DFT results

1. NiCo3 (space group Imm2): r2SCAN+rVV10 net magnetization 1.51 Bohr magnetons per atom
2. Ni2PtPdCo2 (space group P3m1), (1+1) SL: WC net magnetization 0.90 Bohr magnetons per atom
3. CuNiCo (space group P3m1): DFT (r2SCAN) net magnetization 0.82 Bohr magnetons per atom
4. VTe2, nanosheet: PW91 net magnetization 0.30 Bohr magnetons per atom